Computed values

With r²SCAN, we obtain for an O atom (bonded to 1 In and 3 Zn; 2.58 Å from the defect) at an O vacancy holding one H (charge -1; as H on metal; the missing O was bonded to 2 In and 1 Zn; nearest metals In at 1.7 Å, Zn at 1.8 Å, In at 2.6 Å, Zn at 2.8 Å and In at 3.0 Å) in amorphous indium zinc oxide with an atomic In:Zn ratio of 1:5 (remark: not checked against measurements; a learned potential made the glass; it may ionize in a larger cell; metals trap two of the electrons, and in HSE06 such forms are almost never as stable as charge +1; without the cell's charged background, about 0.2 eV higher per unit of positive charge; with the core hole its sign may differ) an initial-state O 1s core-level binding energy shift relative to the O average in the defect-free film of -0.74 eV and a defect-induced initial-state shift in the O 1s binding energy of the same atom of -0.10 eV. Calculations on an O atom (bonded to 1 Ga and 3 Zn; 3.89 Å from the defect) at interstitial H (charge +1; as a hydroxyl; nearest metals Zn at 2.5 Å, Zn at 2.5 Å, Zn at 2.5 Å, Zn at 2.8 Å and Zn at 2.8 Å) in amorphous gallium zinc oxide with an atomic Ga:Zn ratio of 1:2 with r²SCAN (remark: not checked against measurements; a learned potential made the glass; without the cell's charged background, about 0.2 eV higher per unit of positive charge; with the core hole its sign may differ) yield an initial-state O 1s core-level binding energy shift relative to the O average in the defect-free film of 0.20 eV and a defect-induced initial-state shift in the O 1s binding energy of the same atom of 0.01 eV. With r²SCAN, we obtain for an O atom (bonded to 3 In and 1 Zn; 2.94 Å from the defect) at an O vacancy (charge +2; the missing O was bonded to 3 In and 2 Zn; nearest metals In at 2.3 Å, Zn at 2.5 Å, In at 2.5 Å, Zn at 2.5 Å and In at 2.6 Å) in non-crystalline In–Ga–Zn oxide with [In]:[Ga]:[Zn] = 4:1:1 (remark: not checked against measurements; a learned potential made the glass; includes a lasting rearrangement of the glass; without the cell's charged background, about 0.2 eV higher per unit of positive charge; with the core hole its sign may differ) an initial-state O 1s core-level binding energy shift relative to the O average in the defect-free film of 0.81 eV and a defect-induced initial-state shift in the O 1s binding energy of the same atom of 0.42 eV. Calculations on an O atom (bonded to 1 Ga and 3 Zn; 3.75 Å from the defect) at interstitial H (charge +1; as a hydroxyl; nearest metals Ga at 2.5 Å, Zn at 2.6 Å, In at 3.0 Å, Zn at 3.0 Å and Zn at 3.1 Å) in non-crystalline In–Ga–Zn oxide with [In]:[Ga]:[Zn] = 1:3:6 with r²SCAN (remark: not checked against measurements; a learned potential made the glass; without the cell's charged background, about 0.2 eV higher per unit of positive charge; with the core hole its sign may differ) yield an initial-state O 1s core-level binding energy shift relative to the O average in the defect-free film of 0.01 eV and a defect-induced initial-state shift in the O 1s binding energy of the same atom of 0.08 eV. With r²SCAN, we obtain for an O atom (bonded to 2 In and 1 Ga; 3.77 Å from the defect) at an O vacancy (charge 0; the missing O was bonded to 2 In and 1 Ga; nearest metals In at 1.8 Å, Ga at 1.8 Å, In at 2.5 Å, Ga at 3.6 Å and Ga at 3.6 Å) in amorphous indium gallium oxide with an atomic In:Ga ratio of 1:2 (remark: not checked against measurements; a learned potential made the glass; with the core hole its sign may differ) an initial-state O 1s core-level binding energy shift relative to the O average in the defect-free film of -0.04 eV and a defect-induced initial-state shift in the O 1s binding energy of the same atom of 0.20 eV. With r²SCAN, we obtain for an O atom (bonded to 3 In; 3.16 Å from the defect) at interstitial H (charge -1; as a hydroxyl; nearest metals In at 2.6 Å, In at 2.6 Å, In at 2.6 Å, Ga at 2.7 Å and Zn at 2.9 Å) in non-crystalline In–Ga–Zn oxide with [In]:[Ga]:[Zn] = 5:1:6 (remark: not checked against measurements; a learned potential made the glass; it may ionize in a larger cell; metals trap two of the electrons, and in HSE06 such forms are almost never as stable as charge +1; includes a lasting rearrangement of the glass; without the cell's charged background, about 0.2 eV higher per unit of positive charge; with the core hole its sign may differ) an initial-state O 1s core-level binding energy shift relative to the O average in the defect-free film of -0.39 eV and a defect-induced initial-state shift in the O 1s binding energy of the same atom of 0.29 eV. Calculations on an O atom (bonded to 1 In, 1 Ga and 1 Zn; 2.11 Å from the defect) at interstitial H (charge +1; as a hydroxyl; nearest metals Zn at 2.4 Å, Zn at 2.5 Å, Zn at 2.7 Å, Zn at 2.8 Å and Ga at 3.1 Å) in amorphous In-Ga-Zn oxide (In:Ga:Zn = 3:1:2) with r²SCAN (remark: not checked against measurements; a learned potential made the glass; without the cell's charged background, about 0.2 eV higher per unit of positive charge; with the core hole its sign may differ) yield an initial-state O 1s core-level binding energy shift relative to the O average in the defect-free film of -0.18 eV and a defect-induced initial-state shift in the O 1s binding energy of the same atom of 0.32 eV. Calculations on an O atom (bonded to 2 In and 2 Zn; 2.38 Å from the defect) at interstitial H (charge -1; as H on metal; nearest metals Zn at 1.7 Å, Zn at 1.8 Å, Zn at 2.4 Å, Zn at 3.0 Å and Zn at 3.3 Å) in amorphous indium zinc oxide with an atomic In:Zn ratio of 1:3 with r²SCAN (remark: not checked against measurements; a learned potential made the glass; it may ionize in a larger cell; usually not the lowest form at this charge; without the cell's charged background, about 0.2 eV higher per unit of positive charge; with the core hole its sign may differ) yield an initial-state O 1s core-level binding energy shift relative to the O average in the defect-free film of -0.25 eV and a defect-induced initial-state shift in the O 1s binding energy of the same atom of -0.21 eV. Calculations on an O atom (bonded to 1 Ga and 3 Zn; 2.65 Å from the defect) at an O vacancy holding one H (charge +1; as H on metal; the missing O was bonded to 2 Ga and 1 Zn; nearest metals Ga at 1.9 Å, Ga at 2.0 Å, Zn at 2.6 Å, Zn at 3.0 Å and Zn at 3.4 Å) in amorphous gallium zinc oxide with an atomic Ga:Zn ratio of 1:5 with r²SCAN (remark: not checked against measurements; a learned potential made the glass; without the cell's charged background, about 0.2 eV higher per unit of positive charge; with the core hole its sign may differ) yield an initial-state O 1s core-level binding energy shift relative to the O average in the defect-free film of 0.87 eV and a defect-induced initial-state shift in the O 1s binding energy of the same atom of 0.31 eV. Calculations on an O atom (bonded to 1 Ga and 2 Zn; 2.74 Å from the defect) at interstitial H (charge +1; as a hydroxyl; nearest metals Ga at 2.4 Å, Zn at 2.5 Å, Ga at 2.6 Å, Zn at 3.1 Å and Zn at 3.1 Å) in amorphous gallium zinc oxide with an atomic Ga:Zn ratio of 1:1 with r²SCAN (remark: not checked against measurements; a learned potential made the glass; includes a lasting rearrangement of the glass; without the cell's charged background, about 0.2 eV higher per unit of positive charge; with the core hole its sign may differ) yield an initial-state O 1s core-level binding energy shift relative to the O average in the defect-free film of -0.32 eV and a defect-induced initial-state shift in the O 1s binding energy of the same atom of 0.01 eV. With r²SCAN, we obtain for an O atom (bonded to 1 In and 2 Zn; 3.94 Å from the defect) at interstitial H (charge -1; as H on metal; nearest metals Zn at 1.6 Å, In at 2.3 Å, In at 2.6 Å, Zn at 3.7 Å and Ga at 3.7 Å) in amorphous In-Ga-Zn oxide (In:Ga:Zn = 3:1:1) (remark: not checked against measurements; a learned potential made the glass; usually not the lowest form at this charge; includes a lasting rearrangement of the glass; without the cell's charged background, about 0.2 eV higher per unit of positive charge; with the core hole its sign may differ) an initial-state O 1s core-level binding energy shift relative to the O average in the defect-free film of -0.31 eV and a defect-induced initial-state shift in the O 1s binding energy of the same atom of 0.02 eV. Calculations on an O atom (neighbours Ga at 1.81 Å (which has 4 O), Ga at 1.84 Å (5 O), Zn at 2.06 Å (4 O); 3.53 Å from the defect) at an O vacancy (charge 0; the missing O was bonded to 2 Ga and 1 Zn; nearest metals Ga at 1.4 Å, Ga at 1.6 Å, Zn at 2.4 Å, Ga at 3.1 Å and Ga at 3.3 Å) in amorphous Ga-Zn oxide (Ga:Zn = 2:1) with r²SCAN (remark: not checked against measurements; a learned potential made the glass; with the core hole its sign may differ) yield an initial-state O 1s core-level binding energy shift relative to the O average in the defect-free film of -0.53 eV and a defect-induced initial-state shift in the O 1s binding energy of the same atom of -0.55 eV. With r²SCAN, we obtain for an O atom (bonded to 4 In; 2.60 Å from the defect) at interstitial H (charge +1; as a hydroxyl; nearest metals Zn at 2.3 Å, In at 2.6 Å, In at 2.7 Å, In at 2.7 Å and In at 2.8 Å) in amorphous indium zinc oxide with an atomic In:Zn ratio of 2:1 (remark: not checked against measurements; a learned potential made the glass; the structure isn't a minimum in HSE06; without the cell's charged background, about 0.2 eV higher per unit of positive charge; with the core hole its sign may differ) an initial-state O 1s core-level binding energy shift relative to the O average in the defect-free film of -0.19 eV and a defect-induced initial-state shift in the O 1s binding energy of the same atom of 0.05 eV. Calculations on an O atom (neighbours Ga at 1.81 Å (which has 4 O), Zn at 1.88 Å (4 O), In at 2.10 Å (5 O); 3.72 Å from the defect) at an O vacancy with one H 3.6 Å away (charge -1; as H on metal; the missing O was bonded to 2 In and 1 Zn; the metals nearest to the vacant site are Zn at 1.4 Å, Ga at 1.5 Å, In at 2.4 Å, Zn at 2.9 Å and Zn at 3.5 Å) in amorphous InGaZnO4 (cooled at 3 K/ps) with r²SCAN (remark: not checked against measurements; a learned potential made the glass; metals trap two of the electrons, and in HSE06 such forms are almost never as stable as charge +1; without the cell's charged background, about 0.2 eV higher per unit of positive charge; with the core hole its sign may differ) yield an initial-state O 1s core-level binding energy shift relative to the O average in the defect-free film of -0.66 eV and a defect-induced initial-state shift in the O 1s binding energy of the same atom of -1.09 eV. With r²SCAN, we obtain for an O atom (bonded to 2 In, 1 Ga and 1 Zn; 3.25 Å from the defect) at interstitial H (charge -1; as a hydroxyl; nearest metals Ga at 2.3 Å, Ga at 2.6 Å, Zn at 2.6 Å, Ga at 2.7 Å and In at 2.9 Å) in non-crystalline In–Ga–Zn oxide with [In]:[Ga]:[Zn] = 3:2:1 (remark: not checked against measurements; a learned potential made the glass; it may ionize in a larger cell; metals trap two of the electrons, and in HSE06 such forms are almost never as stable as charge +1; without the cell's charged background, about 0.2 eV higher per unit of positive charge; with the core hole its sign may differ) an initial-state O 1s core-level binding energy shift relative to the O average in the defect-free film of 0.12 eV and a defect-induced initial-state shift in the O 1s binding energy of the same atom of -0.56 eV. With r²SCAN, we obtain for an O atom (bonded to 1 In and 2 Ga; 2.99 Å from the defect) at an O vacancy (charge 0; the missing O was bonded to 1 Ga and 2 Zn; nearest metals Zn at 1.5 Å, Ga at 1.7 Å, Zn at 1.9 Å, Ga at 3.2 Å and In at 3.6 Å) in amorphous In-Ga-Zn oxide (In:Ga:Zn = 1:4:1) (remark: not checked against measurements; a learned potential made the glass; includes a lasting rearrangement of the glass; with the core hole its sign may differ) an initial-state O 1s core-level binding energy shift relative to the O average in the defect-free film of -0.21 eV and a defect-induced initial-state shift in the O 1s binding energy of the same atom of 0.10 eV. With r²SCAN, we obtain for an O atom (bonded to 3 Ga; 2.37 Å from the defect) at an O vacancy with one H 4.1 Å away (charge +1; as H on metal; the missing O was bonded to 3 Ga; the metals nearest to the vacant site are Ga at 2.2 Å, Ga at 2.6 Å, Ga at 2.9 Å, Ga at 3.1 Å and Ga at 3.1 Å) in amorphous indium gallium oxide with an atomic In:Ga ratio of 1:5 (remark: not checked against measurements; a learned potential made the glass; without the cell's charged background, about 0.2 eV higher per unit of positive charge; with the core hole its sign may differ) an initial-state O 1s core-level binding energy shift relative to the O average in the defect-free film of -0.09 eV and a defect-induced initial-state shift in the O 1s binding energy of the same atom of -0.14 eV. Calculations on an O atom (bonded to 1 In and 3 Zn; 3.59 Å from the defect) at an O vacancy (charge +2; the missing O was bonded to 1 In and 3 Zn; nearest metals Zn at 1.8 Å, In at 2.5 Å, Zn at 2.5 Å, Zn at 2.6 Å and In at 3.3 Å) in amorphous indium zinc oxide with an atomic In:Zn ratio of 1:2 with r²SCAN (remark: not checked against measurements; a learned potential made the glass; includes a lasting rearrangement of the glass; without the cell's charged background, about 0.2 eV higher per unit of positive charge; with the core hole its sign may differ) yield an initial-state O 1s core-level binding energy shift relative to the O average in the defect-free film of 0.08 eV and a defect-induced initial-state shift in the O 1s binding energy of the same atom of 0.05 eV. With r²SCAN, we obtain for an O atom (bonded to 2 In and 2 Ga; 3.70 Å from the defect) at an O vacancy holding one H (charge -1; as H on metal; the missing O was bonded to 4 In; nearest metals In at 1.7 Å, In at 2.3 Å, In at 2.4 Å, In at 2.7 Å and In at 3.2 Å) in amorphous In-Ga oxide (In:Ga = 3:1) (remark: not checked against measurements; a learned potential made the glass; it may ionize in a larger cell; metals trap two of the electrons, and in HSE06 such forms are almost never as stable as charge +1; without the cell's charged background, about 0.2 eV higher per unit of positive charge; with the core hole its sign may differ) an initial-state O 1s core-level binding energy shift relative to the O average in the defect-free film of 0.72 eV and a defect-induced initial-state shift in the O 1s binding energy of the same atom of -0.19 eV. Calculations on an O atom (bonded to 3 Ga; 3.09 Å from the defect) at an O vacancy (charge +2; the missing O was bonded to 2 Ga; nearest metals Ga at 2.5 Å, Ga at 2.9 Å, Ga at 3.2 Å, Ga at 3.4 Å and Ga at 3.6 Å) in Ga₂O₃ in the amorphous phase with r²SCAN (remark: not checked against measurements; a learned potential made the glass; includes a lasting rearrangement of the glass; without the cell's charged background, about 0.2 eV higher per unit of positive charge; with the core hole its sign may differ) yield an initial-state O 1s core-level binding energy shift relative to the O average in the defect-free film of -0.40 eV and a defect-induced initial-state shift in the O 1s binding energy of the same atom of 0.22 eV. Calculations on an O atom (bonded to 3 In and 1 Zn; 3.26 Å from the defect) at an O vacancy holding one H (charge +1; as H on metal; the missing O was bonded to 2 In and 1 Ga; nearest metals In at 2.1 Å, In at 2.3 Å, Ga at 2.7 Å, Zn at 3.0 Å and Ga at 3.2 Å) in non-crystalline In–Ga–Zn oxide with [In]:[Ga]:[Zn] = 2:1:3 with r²SCAN (remark: not checked against measurements; a learned potential made the glass; includes a lasting rearrangement of the glass; without the cell's charged background, about 0.2 eV higher per unit of positive charge; with the core hole its sign may differ) yield an initial-state O 1s core-level binding energy shift relative to the O average in the defect-free film of 0.00 eV and a defect-induced initial-state shift in the O 1s binding energy of the same atom of 0.31 eV. With r²SCAN, we obtain for an O atom (bonded to 3 Ga; 3.88 Å from the defect) at an O vacancy holding two H (charge +2; as one H on metal and a hydroxyl; the missing O was bonded to 2 Ga and 1 Zn; nearest metals Ga at 1.8 Å, Ga at 2.1 Å, Zn at 2.5 Å, Ga at 2.9 Å and Ga at 3.1 Å) in amorphous gallium zinc oxide with an atomic Ga:Zn ratio of 5:1 (remark: not checked against measurements; a learned potential made the glass; without the cell's charged background, about 0.2 eV higher per unit of positive charge; with the core hole its sign may differ) an initial-state O 1s core-level binding energy shift relative to the O average in the defect-free film of 0.03 eV and a defect-induced initial-state shift in the O 1s binding energy of the same atom of 0.14 eV. Calculations on an O atom (bonded to 1 Ga and 2 Zn; 3.93 Å from the defect) at interstitial H (charge +1; as a hydroxyl; nearest metals Ga at 2.4 Å, Zn at 2.5 Å, Ga at 2.7 Å, Zn at 2.8 Å and In at 2.9 Å) in non-crystalline In–Ga–Zn oxide with [In]:[Ga]:[Zn] = 1:1:2 with r²SCAN (remark: not checked against measurements; a learned potential made the glass; without the cell's charged background, about 0.2 eV higher per unit of positive charge; with the core hole its sign may differ) yield an initial-state O 1s core-level binding energy shift relative to the O average in the defect-free film of -0.18 eV and a defect-induced initial-state shift in the O 1s binding energy of the same atom of 0.05 eV. With r²SCAN, we obtain for an O atom (bonded to 1 In and 2 Ga; 3.79 Å from the defect) at interstitial H (charge -1; as a hydroxyl; nearest metals Ga at 2.5 Å, In at 2.7 Å, In at 2.8 Å, In at 3.0 Å and Ga at 3.0 Å) in non-crystalline In–Ga–Zn oxide with [In]:[Ga]:[Zn] = 2:3:1 (remark: not checked against measurements; a learned potential made the glass; it may ionize in a larger cell; metals trap two of the electrons, and in HSE06 such forms are almost never as stable as charge +1; without the cell's charged background, about 0.2 eV higher per unit of positive charge; with the core hole its sign may differ) an initial-state O 1s core-level binding energy shift relative to the O average in the defect-free film of -0.16 eV and a defect-induced initial-state shift in the O 1s binding energy of the same atom of 0.11 eV. Calculations on an O atom (bonded to 4 In; 2.75 Å from the defect) at an O vacancy holding two H (charge 0; as two H on metals; the missing O was bonded to 4 In; nearest metals In at 2.1 Å, In at 2.2 Å, In at 2.4 Å, In at 2.9 Å and In at 3.9 Å) in In₂O₃ in the amorphous phase with r²SCAN (remark: not checked against measurements; a learned potential made the glass; with the core hole its sign may differ) yield an initial-state O 1s core-level binding energy shift relative to the O average in the defect-free film of 0.82 eV and a defect-induced initial-state shift in the O 1s binding energy of the same atom of 0.37 eV. With r²SCAN, we obtain for an O atom (bonded to 2 In and 2 Zn; 2.87 Å from the defect) at an O vacancy with one H 3.5 Å away (charge -1; as H on metal; the missing O was bonded to 3 In and 1 Zn; the metals nearest to the vacant site are In at 1.9 Å, In at 2.2 Å, In at 2.2 Å, In at 2.4 Å and Zn at 2.9 Å) in amorphous In-Ga-Zn oxide (In:Ga:Zn = 4:2:3) (remark: not checked against measurements; a learned potential made the glass; it may ionize in a larger cell; metals trap two of the electrons, and in HSE06 such forms are almost never as stable as charge +1; without the cell's charged background, about 0.2 eV higher per unit of positive charge; with the core hole its sign may differ) an initial-state O 1s core-level binding energy shift relative to the O average in the defect-free film of -0.42 eV and a defect-induced initial-state shift in the O 1s binding energy of the same atom of -0.15 eV. Calculations on an O atom (bonded to 2 Ga and 1 Zn; 1.91 Å from the defect) at interstitial H (charge -1; as a hydroxyl; nearest metals Zn at 2.3 Å, Zn at 2.4 Å, Ga at 2.6 Å, Zn at 2.8 Å and Ga at 3.1 Å) in amorphous In-Ga-Zn oxide (In:Ga:Zn = 1:2:1) with r²SCAN (remark: not checked against measurements; a learned potential made the glass; metals trap two of the electrons, and in HSE06 such forms are almost never as stable as charge +1; without the cell's charged background, about 0.2 eV higher per unit of positive charge; with the core hole its sign may differ) yield an initial-state O 1s core-level binding energy shift relative to the O average in the defect-free film of -0.02 eV and a defect-induced initial-state shift in the O 1s binding energy of the same atom of 0.10 eV. With r²SCAN, we obtain for an O atom (bonded to 3 In; to 2 In and 1 Ga without the defect; 3.82 Å from the defect) at interstitial H (charge +1; as a hydroxyl; nearest metals In at 2.5 Å, In at 2.6 Å, In at 2.6 Å, In at 2.8 Å and In at 3.1 Å) in non-crystalline In–Ga–Zn oxide with [In]:[Ga]:[Zn] = 10:1:1 (remark: not checked against measurements; a learned potential made the glass; includes a lasting rearrangement of the glass; without the cell's charged background, about 0.2 eV higher per unit of positive charge; with the core hole its sign may differ) an initial-state O 1s core-level binding energy shift relative to the O average in the defect-free film of -0.63 eV and a defect-induced initial-state shift in the O 1s binding energy of the same atom of -0.57 eV.